1. SrIr2O6 in P-31m, temperature: 300: Boltzmann equation in PET-OMat, on a structure that the potential relaxed and DFT didn't avg. phonon linewidth/frequency (300 K, BTE, ML potential) 1.29 %, relative coherence contribution to the lattice thermal conductivity at 300 K (BTE, machine-learned potential) 2.39 %, 4-phonon scattering normalised by total scattering for heat-transporting modes at 300 K (phonon Boltzmann equation, MLFF) 8.0 %, mean free path above which phonons carry half of the heat at 300 K (Boltzmann transport, machine-learned potential) 31.3 nm
2. Cs2Cd3Te4 in Ibam, temperature: 300: Boltzmann equation in PET-MAD, on a structure that the potential relaxed and DFT didn't avg. phonon linewidth/frequency (300 K, BTE, ML potential) 4.72 %